Calculated properties

Cd4Rh2HgSi (R3m, rhombohedral); LDA; density of states within about 0.2 eV of the Fermi energy 0.378 states/eV per atom
SrCaCd4Bi4 (P2/m, monoclinic); r2SCAN (remark: doubtful); density of states within about 0.2 eV of the Fermi energy 0.038 states/eV per atom
Mo5RuAl2 (P-4m2, tetragonal), biaxial ε∥ = +1.6%, (110) plane; PBE (remark: doubtful); density of states within about 0.2 eV of the Fermi energy 0.608 states/eV per atom
Mn6AgZnN2 (P4/mmm, tetragonal); LAK; density of states within about 0.2 eV of the Fermi energy 0.360 states/eV per atom; degree of spin polarisation around EF -10.15 %; largest atomic spin magnetic moment 3.505 Bohr magnetons
TaSiAs (P4/nmm), +1% biaxial strain in the (001) plane, other dimensions held; LDA; density of states within about 0.2 eV of the Fermi energy 0.271 states/eV per atom
Pd2Ni2GeSi (P-6m2, hexagonal); PBE; density of states within about 0.2 eV of the Fermi energy 0.556 states/eV per atom
Ta2Ag (P-3m1, trigonal); LDA; density of states within about 0.2 eV of the Fermi energy 0.742 states/eV per atom; average vF 4.685 10⁵ m/s
Pb2SrHfO6 (Fm-3m, cubic), constrained to the Pb2SrIrO6 lattice; revPBE; density of states within about 0.2 eV of the Fermi energy 1.264 states/eV per atom